Calculated properties

CaNi3 in R-3m by DFT (r2SCAN) -> incompressibility 116 GPa